Calculated properties

When a surface W atom (bonded to H and 10 W, and to C and Pt of the adsorbate; 0.1 Å above the adsorbate-free surface's top heavy atom) beside reacted Pt(MeCp)Me3 (split into C8H13Pt (on W) and CH3 (on W)) on adsorbate-free W(110) (coverage 0.88 × 10¹⁴ cm⁻²) is calculated with PBEsol ΔSCF on r2SCAN+rVV10 geometries (remark: its lab check passed, but had no case like this; other products may be lower), the core-level W 4f7/2 binding energy (from the Fermi level, calibrated to one measured line) is 31.35 eV and the core-level W 4f7/2 binding-energy shift (relative to the substrate's own line) is -0.04 eV.